Calculated properties

Ag3VO4 [I-42m], (213) surface / r2SCAN (remark: perhaps lowered by a distortion) / γ_surf: 0.41 J/m^2
wurtzite LiBr [No. 186], (213̄0) surface plane / r2SCAN / γ_surf: 0.21 J/m^2
NiAs-type MnO [P63/mmc], (10-10) surface / r²SCAN+U / γ_surf: 1.07 J/m^2
HfTi₂ [No. 191], (101̄1) surface plane / r2SCAN / γ_surf: 2.00 J/m^2
GaSbPo2 [R-3m], (01-12) surface / r²SCAN+D4 / γ_surf: 0.44 J/m^2
MgTi4Fe2 [I4/mmm], (110) surface / r2SCAN / γ_surf: 1.67 J/m^2
Ca₂PbSnPo₃Te [No. 47], (110) surface plane / r²SCAN+rVV10 / γ_surf: 0.50 J/m^2
cubic Laves phase ZrNi₂, (100) surface plane, spin polarization neglected / r2SCAN / γ_surf: 2.05 J/m^2
CaSn₂O₄ [No. 74], (103) surface plane / r2SCAN / γ_surf: 0.70 J/m^2
Sr₂FeRuO₆ [No. 12], (111̄) surface plane / r2SCAN / γ_surf: 1.28 J/m^2
Ti3MnFe2N [F-43m], (111) surface / r2SCAN / γ_surf: 2.05 J/m^2
MgVMo₃N₆ [No. 188], (101̄2) surface plane / r2SCAN / γ_surf: 2.24 J/m^2
Ti₃MoFe₈ [No. 160], (022̄1) surface plane / r2SCAN / γ_surf: 2.71 J/m^2
TaCo₆Zn [No. 225], (111) surface plane / r2SCAN / γ_surf: 2.11 J/m^2
ScInS₂ [No. 194], (0001) surface plane / r2SCAN (remark: may be polar) / γ_surf: 0.58 J/m^2
Co₅Ni [No. 189], (112̄1) surface plane / r2SCAN / γ_surf: 2.53 J/m^2
FeSiP₃O₁₁ [No. 167], (101̄4) surface plane / r²SCAN+U (remark: perhaps lowered by a distortion) / γ_surf: 1.15 J/m^2
AgCu2AsS4 [I-4], (123) surface / r²SCAN+rVV10 (remark: may be polar) / γ_surf: 0.52 J/m^2
Nb₂V₅BeSiB₄ [No. 124], (001) surface plane / r2SCAN / γ_surf: 3.08 J/m^2
WMoRe4C4 [P-6m2], (20-25) surface / r2SCAN / γ_surf: 3.85 J/m^2
Rb₃K(BF₄)₄ [No. 115], (113) surface plane / r2SCAN / γ_surf: 0.19 J/m^2
TiMo₂Si [No. 131], (102) surface plane / r2SCAN / γ_surf: 2.63 J/m^2
AlVO₄ [No. 216], (101) surface plane / r2SCAN (remark: perhaps lowered by a distortion) / γ_surf: 0.80 J/m^2
Cs₁₂Ag₂S₅ [No. 139], (105) surface plane / r2SCAN (remark: perhaps lowered by a distortion) / γ_surf: 0.14 J/m^2
CrSi₂ [No. 139], (103) surface plane, spin polarization neglected / PBEsol / γ_surf: 2.57 J/m^2
GaVO₂ [No. 166], (011̄5) surface plane / r2SCAN / γ_surf: 1.09 J/m^2
NaSrP [No. 129], (101) surface plane / r2SCAN / γ_surf: 0.65 J/m^2
BN [No. 194], (0001) surface plane / r2SCAN / γ_surf: 0.06 J/m^2
TlCoO2 [Cmc21], (010) surface / r2SCAN / γ_surf: 0.33 J/m^2
HgCd₄S₅ [No. 82], (120) surface plane / r²SCAN+rVV10 / γ_surf: 0.54 J/m^2
ZrTiCr₂SnGe [No. 26], (102) surface plane / r2SCAN / γ_surf: 1.34 J/m^2
Sr2TiVN4 [P4mm], (110) surface / r2SCAN / γ_surf: 1.15 J/m^2